Computed values

We ran r2SCAN on ordered NaBa0.5Sr0.5BO3 in C2/m, #12 (C2/m ordering, 60% unlike pairs) and found that its enthalpy of formation is -2.78 eV atom⁻¹. We ran r2SCAN on Nb3VO10 in P1 (+1.6% biaxial strain in the (001) plane, other dimensions held) and found that its calculated lowest direct band-gap energy E_dir is 2.424 eV. When SrGa2As2 in R-3m, #166 is calculated with SevenNet-l3i5 (machine-learned potential), the enthalpy of formation is -0.64 eV atom⁻¹. We ran OFR2 on PuIn3 in Pm-3m, #221 and found that its atomic volume is 24.1 Å^3/atom. When Sc4As2PSe in P4/mmm, #123 is calculated with LDA, the mean density of states in a window of roughly ±0.2 eV centred on EF is 0.221 states/eV per atom. When TiPdNi2Ge2 in P4mm, #99 is calculated with r2SCAN, the mean density of states in a window of roughly ±0.2 eV centred on EF is 0.652 states/eV per atom, the spin polarization P close to the Fermi level is -16.28 %, the isotropic shear modulus μ (Hill approximation) is 54.67 GPa, the Young's modulus (Voigt–Reuss–Hill average) is 147.2 GPa, the single-crystal elastic constant C11 is 206.9 GPa and the single-crystal elastic constant C12 is 122.9 GPa. When YAlO2S in P4mm is calculated with PBEsol, the atomic volume is 14.4 Å^3/atom. We ran HSE06 on K4CdAs2 in R-3m, #166 and found that its average electron effective mass is 0.25 m0. We ran r2SCAN on V15Fe in Cmmm (at 4 GPa) and found that its unit-cell parameter a is 5.888 Å, its b-axis length is 8.307 Å, its length of lattice vector c is 8.353 Å, its theoretical density is 6.665 g cm⁻³, its mean nearest-neighbour (NN) spacing is 2.527 Å and its shortest V–neighbor distance in the first coordination shell is 2.495 Å. When CoCu15 in P-6m2, #187 is calculated with HSE06, the enthalpy of formation is 0.03 eV atom⁻¹. When MoCo4Al5 in P4/mmm, #123 ((001) biaxial strain, ε = +1.2%) is calculated with optPBE-vdW, the atomic volume is 12.5 Å^3/atom. We ran TM on MnN in I4/mmm, #139 ((001) biaxial strain, ε = +2%) and found that its atomic volume is 9.2 Å^3/atom.